DFT results

GGA-PBEsol gives a (001) slab of magnesium manganese germanide (MgMnGe) (about 13 Å thick, with Cd for the outermost Mg) a mean NN distance of 2.562 angstrom, an out-of-plane distance between the outermost atoms of 10.64 angstrom and a nearest-neighbour separation between a substitutional atom and the host film of 2.754 angstrom. GGA-PBEsol predicts that the (10$\bar{1}$0) surface plane of wurtzite indium monoarsenide (space group P6$_{3}$mc, hexagonal) (7.5 Å film) has a mean NN distance of 2.597 angstrom, a z$_{max}$ − z$_{min}$ of the slab's atomic positions of 5.605 angstrom and a smallest interatomic separation of 2.561 angstrom. PBE+D3(BJ) gives a 2D sheet of rhombohedral Sb$_{2}$Te$_{3}$ (diantimony tritelluride) (space group R$\bar{3}$m, rhombohedral) (2 layers) a mean NN distance of 3.021 angstrom, an out-of-plane distance between the outermost atoms of 17.36 angstrom and an average interlayer spacing of 9.999 angstrom. r2SCAN meta-GGA predicts that the (001) surface of YNbO4 (space group P2/c) (10.5 Å film) has a mean NN distance of 1.944 angstrom, a z$_{max}$ − z$_{min}$ of the slab's atomic positions of 9.949 angstrom and a smallest interatomic separation of 1.831 angstrom. GGA-PBEsol gives the (11$\bar{2}$0) surface plane of rhombohedral yttrium aluminum nitride (Y$_{3}$AlN$_{4}$) (space group R$\bar{3}$m, rhombohedral) (5.0 Å film) a mean NN distance of 2.154 angstrom, a z$_{max}$ − z$_{min}$ of the slab's atomic positions of 3.394 angstrom and a smallest interatomic separation of 1.887 angstrom. GGA-PBEsol predicts that the (0001) surface plane of D019 WCo$_{3}$ (4.0 Å film) has a mean NN distance of 2.376 angstrom, a z$_{max}$ − z$_{min}$ of the slab's atomic positions of 1.997 angstrom and a smallest interatomic separation of 2.376 angstrom. DFT-LDA gives the (100) surface plane of monoclinic Ru-Co-Al compound RuCoAl$_{2}$ (space group P2$_{1}$, monoclinic) (9.3 Å film) a mean NN distance of 2.377 angstrom, a z$_{max}$ − z$_{min}$ of the slab's atomic positions of 8.217 angstrom and a smallest interatomic separation of 2.359 angstrom. GGA-PBEsol predicts that the (100) surface plane of monoclinic scandium indium nitride (Sc$_{3}$In$_{2}$N$_{5}$) (space group C2/m, monoclinic) (4.6 Å film) has a mean NN distance of 2.120 angstrom, a z$_{max}$ − z$_{min}$ of the slab's atomic positions of 3.506 angstrom and a smallest interatomic separation of 2.028 angstrom. r2SCAN meta-GGA predicts that the (100) surface plane of tetragonal LuNaSSe (space group I4$_{1}$md, tetragonal) (11.2 Å film) has a mean NN distance of 2.693 angstrom, a z$_{max}$ − z$_{min}$ of the slab's atomic positions of 8.866 angstrom and a smallest interatomic separation of 2.575 angstrom. GGA-PBE predicts that the (010) surface plane of orthorhombic iron nickel boride (FeNiB$_{2}$) (space group Amm2, orthorhombic) (5.8 Å film) has a mean NN distance of 1.917 angstrom, a z$_{max}$ − z$_{min}$ of the slab's atomic positions of 4.265 angstrom and a smallest interatomic separation of 1.732 angstrom. GGA-PBE gives the (001) surface plane of monoclinic FeAsS (iron arsenide sulfide) (space group P2$_{1}$/c, monoclinic) (8.0 Å film) (remark: doubtful) a mean NN distance of 2.209 angstrom, a z$_{max}$ − z$_{min}$ of the slab's atomic positions of 6.177 angstrom and a smallest interatomic separation of 2.129 angstrom. GGA-PBE predicts that the (11$\bar{2}$0) surface plane of hexagonal Ni-Fe compound NiFe (space group P$\bar{6}$m2, hexagonal) (8.8 Å film) has a mean NN distance of 2.454 angstrom, a z$_{max}$ − z$_{min}$ of the slab's atomic positions of 7.475 angstrom and a smallest interatomic separation of 2.437 angstrom. GGA-PBE gives the (100) surface of HfO2 (space group P42/nmc) (5.4 Å film) (remark: doubtful) a mean NN distance of 2.084 angstrom and a smallest interatomic separation of 2.055 angstrom. GGA-PBEsol gives the (11$\bar{2}$0) surface plane of rhombohedral CdZnAsI (space group R3m, rhombohedral) (8.9 Å film) a mean NN distance of 2.489 angstrom, a z$_{max}$ − z$_{min}$ of the slab's atomic positions of 7.693 angstrom and a smallest interatomic separation of 2.326 angstrom. GGA-PBE predicts that the (001) surface of beta-GaAlO3 (space group C2/m) (5.6 Å film) has a mean NN distance of 1.888 angstrom, a z$_{max}$ − z$_{min}$ of the slab's atomic positions of 4.140 angstrom and a smallest interatomic separation of 1.872 angstrom. GGA-PBEsol gives the (11-20) surface of GaAl4Sb5 (space group R3m) (8.7 Å film) a mean NN distance of 2.656 angstrom, a z$_{max}$ − z$_{min}$ of the slab's atomic positions of 7.172 angstrom and a smallest interatomic separation of 2.631 angstrom.